Simulation summary

With harmonic transition-state theory on RPBE//rev-vdW-DF2, we obtain for the decomposition of surface-bound C2H5 to surface-bound C2H4 and hydrogen adatom on Ru(10-15) a log10 of the forward rate constant in s⁻¹ at 200 °C of 12.6, a log10 of the forward rate constant in s⁻¹ at 300 °C of 12.7, a log10 of the forward rate constant in s⁻¹ at 400 °C of 12.8 and a log₁₀(k_−1/s⁻¹), reverse step, per site with θ = 1 for each reacting adsorbate, T = 300 °C of 7.7.